DFT results

Ir2AuZn4 in Cmmm by r²SCAN => σ_abs/V for a small spherical nanoparticle in water at λ = 400–700 nm 21 μm²/μm³, σ_abs/V for a small spherical nanoparticle in water at λ = 700–1350 nm 5.7 μm²/μm³
Pd3Pt2In4 in C2/m by r²SCAN => σ_abs/V for a small spherical nanoparticle in water at λ = 400–700 nm 24 μm²/μm³, σ_abs/V for a small spherical nanoparticle in water at λ = 700–1350 nm 4.6 μm²/μm³
LaPt2Ag2 in I4/mmm by r²SCAN => σ_abs/V for a small spherical nanoparticle in water at λ = 400–700 nm 16 μm²/μm³, σ_abs/V for a small spherical nanoparticle in water at λ = 700–1350 nm 7.1 μm²/μm³
ScTi2N3 in Immm by r²SCAN => σ_abs/V for a small spherical nanoparticle in water at λ = 400–700 nm 34 μm²/μm³, σ_abs/V for a small spherical nanoparticle in water at λ = 700–1350 nm 4.6 μm²/μm³
Mg4Pd2Sn5 in P2/m by r²SCAN => σ_abs/V for a small spherical nanoparticle in water at λ = 400–700 nm 11 μm²/μm³, σ_abs/V for a small spherical nanoparticle in water at λ = 700–1350 nm 2.1 μm²/μm³
Sr2NiPt3Al4 in P-4m2 by r²SCAN => σ_abs/V for a small spherical nanoparticle in water at λ = 400–700 nm 28 μm²/μm³, σ_abs/V for a small spherical nanoparticle in water at λ = 700–1350 nm 5.1 μm²/μm³
Ca2PdGe3 in Fmmm by r²SCAN => σ_abs/V for a small spherical nanoparticle in water at λ = 400–700 nm 13 μm²/μm³, σ_abs/V for a small spherical nanoparticle in water at λ = 700–1350 nm 8.4 μm²/μm³
Sr4P in Pm-3m by r2SCAN+rVV10 => σ_abs/V for a small spherical nanoparticle in water at λ = 400–700 nm 32 μm²/μm³, σ_abs/V for a small spherical nanoparticle in water at λ = 700–1350 nm 14 μm²/μm³
MnRhSi in P-62m by r²SCAN => σ_abs/V for a small spherical nanoparticle in water at λ = 400–700 nm 13 μm²/μm³, σ_abs/V for a small spherical nanoparticle in water at λ = 700–1350 nm 4.9 μm²/μm³
Y4Pt2Ga5 in P2/m by r²SCAN => σ_abs/V for a small spherical nanoparticle in water at λ = 400–700 nm 20 μm²/μm³, σ_abs/V for a small spherical nanoparticle in water at λ = 700–1350 nm 4.8 μm²/μm³
Cu2AlGeTe4 in I-42m by r2SCAN+rVV10 => σ_abs/V for a small spherical nanoparticle in water at λ = 400–700 nm 7.4 μm²/μm³, σ_abs/V for a small spherical nanoparticle in water at λ = 700–1350 nm 4.1 μm²/μm³
Y6Ni2Cu in Immm by r²SCAN => σ_abs/V for a small spherical nanoparticle in water at λ = 400–700 nm 19 μm²/μm³, σ_abs/V for a small spherical nanoparticle in water at λ = 700–1350 nm 5.4 μm²/μm³